{"compound": "HfZrO₄ (HZO)", "space_group": "No. 7", "system": "Si_Hf–W_Hf complex, polar orthorhombic phase, Hf and Zr in alternate (001) planes, charge -1, spin 3/2, about C1 symmetry, nucleus: Si with 4 O at 1.65 to 1.68 Å, part of the defect, 3.91 Å from the atom with the most spin", "method": "PBEsol on HSE06 geometries", "remark": "the isotropic part lacks core polarization", "isotropic ²⁹Si hyperfine coupling a [MHz]": -0.89, "axial ²⁹Si hyperfine coupling b (A∥ = a + 2b) [MHz]": -0.21}
{"compound": "Al(CH3)3 adsorbed on Al-terminated RuAl(100) precovered with 1.9 dmbd per nm²", "system": "1.61 nm² cell, dmbd: 2,3-dimethylbutadiene", "method": "rev-vdW-DF2", "remark": "this method missed its lab check on clean surfaces", "adsorption energy (negative if bound) [eV]": -1.11}
{"compound": "zincblende SiGe", "system": "Se_Si, an ordered alloy, charge +1, spin 1/2, about Td symmetry, nucleus: Si with 4 Ge at 2.38 to 2.40 Å, 2.38 Å from the atom with the most spin, mean of 12 alike", "method": "DD-PBE0 on HSE06 geometries", "net spin on the atom (in its Voronoi cell) [electrons]": 0.009}
{"compound": "gaseous CoCp(py)", "system": "name: (cyclopentadienyl)(pyridine)cobalt", "method": "G0W0@ωB97X-D3(BJ)//ωB97X-D3(BJ)", "remark": "not checked against measurements", "binding energy of occupied level 7 (counted from the highest, with levels of like energy grouped) [eV]": 7.8, "binding energy of occupied level 8 (counted from the highest, with levels of like energy grouped) [eV]": 8.8, "binding energy of occupied level 9 (counted from the highest, with levels of like energy grouped) [eV]": 9.0, "binding energy of occupied level 10 (counted from the highest, with levels of like energy grouped) [eV]": 10.3, "binding energy of occupied level 11 (counted from the highest, with levels of like energy grouped) [eV]": 11.2, "binding energy of occupied level 12 (counted from the highest, with levels of like energy grouped) [eV]": 11.3}
{"compound": "SrTiO₃ (perovskite, 8 f.u. cell, 1 Ca in place of Sr, 1 Zr in place of Ti)", "system": "one quasi-random cell, stress-free, space group P1, pseudocubic axes a ≤ b ≤ c", "method": "PBEsol on r2SCAN+rVV10 geometries", "remark": "this method missed its lab check", "optical permittivity along a": 5.82, "optical permittivity along b": 5.87, "optical permittivity along c": 5.76}
{"compound": "C-type yttria", "system": "Bi_Y, on the Y site with 6 O neighbours at a mean 2.28 Å, net spin 0 μB at charge -2 and 1 μB at charge -3, in a metastable form at charge -3", "method": "HISS", "remark": "one charge is never the lowest (negative U); the host itself traps this carrier about as well; this method missed its lab check", "transition level above valence band (-2/-3) [eV]": 6.38, "transition level below conduction band (-2/-3) [eV]": 0.04}
{"compound": "MgZnO₂", "space_group": "No. 26", "system": "Rh_Zn, an ordered alloy", "method": "DD-RSH-CAM", "distance from the Rh atom to its nearest neighbour, O (charge 0) [Å]": 2.12, "displacement of the Rh atom from the lattice site (charge 0) [Å]": 0.03, "distance from the Rh atom to its nearest neighbour, O (charge -1) [Å]": 2.19, "displacement of the Rh atom from the lattice site (charge -1) [Å]": 0.21}
{"compound": "AsH₃ on GaN(0001) terminated by a 3:1 mix of OH and H₂O on the top Ga atoms", "system": "coverage 0.95 per nm², intact", "method": "RPBE-D3//r2SCAN+rVV10", "remark": "not checked against measurements; the slab has an unscreened polarization field; the surface is metastable, as it has a lower form", "adsorption energy (negative if bound) [eV]": -0.20}
{"compound": "N dangling bond plus added H (two Si back-bonds) near the Si₃N₄/GaN polar-face interfaces", "system": "5.3 Å into the amorphous Si3N4 from interface 1, the Ga face, (0001), of GaN against Si3N4", "method": "HSE", "remark": "one site in one model; a lower structure may be missing; a form with H as a separate proton is probably lower; not checked against measurements", "binding energy (positive if bound) relative to interstitial H 1.8 Å into the amorphous Si3N4 (Fermi level at the VBM of GaN) [eV]": -3.09}
{"compound": "amorphous indium gallium zinc oxide with an atomic ratio of In:Ga:Zn = 1:3:2", "system": "O atom (bonded to 1 In, 1 Ga and 2 Zn; 2.87 Å from the defect) at interstitial H (charge +1; as a hydroxyl; nearest metals Ga at 2.4 Å, In at 2.5 Å, In at 2.5 Å, Zn at 2.7 Å and Ga at 2.9 Å)", "method": "LAK on r2SCAN geometries", "remark": "such values missed their lab check; a learned potential made the glass", "quadrupole coupling C_Q of ¹⁷O [MHz]": -3.43}
{"compound": "Cr at the coincidence interface of Cu(111) with N-terminated WC-type TaN(0001)", "system": "substituting for Cu 0.3 Å from the interface plane, one solute atom per 0.66 nm², matched at 4:3 surface cells, rotated by 30°, TaN strained by -0.6% and -0.6%", "method": "r²SCAN", "remark": "not checked against measurements; an idealized interface, with no sites tried inside the TaN; the two sides sheared, so it depends on the coverage", "segregation energy from a substitutional site in bulk Cu (negative if bound) [eV]": -1.31}
{"compound": "substitutional indium on an tantalum site in a-Ni₅₀Ta₅₀", "system": "mean over sites", "method": "r²SCAN", "remark": "not checked against measurements; a learned potential made the glass; only 2 sites gave a value", "substitution energy (against bulk In and bulk Ta) [eV]": 0.39}